[DFT-r2SCAN] NaCr4O8 (space group P1): total magnetic moment per atom = 0.69 μB/atom
[r2SCAN+rVV10] distrontium rhodate (Sr2RhO4) (space group I4/mmm): total magnetic moment per atom = 0.16 μB/atom